We ran r2SCAN+rVV10 on glassy Al–Si–Hf–O–N (20 at.% Al, 11.5 at.% Si, 9.4 at.% Hf, 33.7 at.% O and 25.4 at.% N) (remark: a learned potential made the glass; this method failed its lab check; its conductivities tend to be low) and found that its harmonic Allen-Feldman heat conductivity at 300 K is 0.964 W/mK and its thermal diffusivity κ/(ρc) at 300 K is 0.415 mm²/s.

When glassy GeSe (atomic ratio Ge:Se = 11:89) is calculated with r2SCAN+rVV10 (remark: a learned potential made the glass; this method failed its lab check; its conductivities tend to be low), the harmonic Allen-Feldman heat conductivity at 300 K is 0.129 W/mK and the thermal diffusivity κ/(ρc) at 300 K is 0.101 mm²/s.

When glassy Si–O–N (35.3 at.% Si, 53.1 at.% O and 11.7 at.% N) is calculated with r2SCAN+rVV10 (remark: a learned potential made the glass; this method failed its lab check; its conductivities tend to be low), the harmonic Allen-Feldman heat conductivity at 300 K is 1.00 W/mK and the thermal diffusivity κ/(ρc) at 300 K is 0.572 mm²/s.

We ran r2SCAN+rVV10 on glassy GeSbTe (atomic ratio Ge:Sb:Te = 5:33:62) (remark: a learned potential made the glass; this method failed its lab check; its conductivities tend to be low) and found that its harmonic Allen-Feldman heat conductivity at 300 K is 0.160 W/mK and its thermal diffusivity κ/(ρc) at 300 K is 0.139 mm²/s.